Formula & System & Theory & Remark & aa component of the electronic dielectric tensor & ε$_∞$ (E ∥ b) & Optical dielectric constant along the c axis \\
\hline
anatase-phase TiO$_2$ in which 1 Al and 1 P replace Ti atoms in a cell of 8 formula units & stress-free P1 structure, lowest-energy arrangement identified, parent anatase axes, a ≤ b & PBEsol & the same calculation in PBEsol on the r2SCAN+rVV10 structure missed its lab check & 5.68 & 5.28 & 5.15 \\
anatase-phase TiO$_2$ in which 1 Gd and 1 Ta replace Ti atoms in a cell of 8 formula units & stress-free P1 structure, lowest-energy arrangement identified, parent anatase axes, a ≤ b & LDA & the same calculation in PBEsol on the r2SCAN+rVV10 structure missed its lab check & 6.21 & 6.07 & 5.50 \\
(Sc, Ta) co-doped rutile TiO$_2$ with 1 Sc and 1 Ta on Ti sites in 8 formula units & lowest-energy configuration found, relaxed to zero stress, space group P1, parent rutile axes with a ≤ b & PBEsol & the same calculation in PBEsol on the r2SCAN+rVV10 structure missed its lab check; functionals give different space groups & 6.53 & 6.53 & 7.61 \\
periodic stack of TiO$_2$ and SiO$_2$ (110) layers sharing one rutile lattice & 2 and 1 cation planes in turn, stress-free, space group Cmmm, the ideal rutile cell's axes a ≤ b & PBEsol & the same calculation in PBEsol on the r2SCAN+rVV10 structure missed its lab check; functionals give different space groups & 5.99 & 5.99 & 7.32 \\
Sr$_4$Ti$_3$O$_{10}$:La,Al (RP structure, 1 La_Sr and 1 Al_Ti per 2 f.u.) & lowest arrangement found, stress-free, space group C2, the ideal Ruddlesden-Popper cell's axes a ≤ b & PBEsol on r²SCAN+rVV10 geometries & this method missed its lab check & 5.51 & 5.43 & 5.24 \\
RP-structured Ca$_3$Zr$_2$O$_7$ & (001) film at 0% biaxial strain, space group Cmc21, the ideal Ruddlesden-Popper cell's axes a ≤ b & PBEsol on r²SCAN+rVV10 geometries & this method missed its lab check & 4.40 & 4.40 & 4.29 \\
(La, Al) co-substituted perovskite CaTiO$_3$ (4 La on Ca sites and 4 Al on Ti sites per 8 formula units) & single SQS, zero stress, space group P1, pseudocubic axes with a ≤ b ≤ c & LDA & the same calculation in PBEsol on the r2SCAN+rVV10 structure missed its lab check & 5.26 & 5.25 & 5.32 \\
rutile phase of TiO$_2$ & (110) film at +0.5% biaxial strain, space group Ima2, the ideal rutile cell's axes a ≤ b & PBEsol & the same calculation in PBEsol on the r2SCAN+rVV10 structure missed its lab check & 7.22 & 7.22 & 8.75 \\